Within rev-vdW-DF2, the band of the O-H stretch of OH bonded to Hf and Si (one mode per cell) at the reacting site after the step La-O-H* + HfCl4 → La-O-HfCl3* + HCl (earlier: LaCp3 binds at O-H and loses Cp as CpH, then H2O replaces the grafted group's Cp with OH, releasing CpH (twice)) on low-cristobalite SiO2(101) (single-silanol coverage: 4.9 nm⁻²) (cell covering 1.6 square nanometres) (remark: not checked against measurements; the product may have lower forms) is found to have an infrared intensity (per cell, field normal to the surface) of 6.5 km/mol.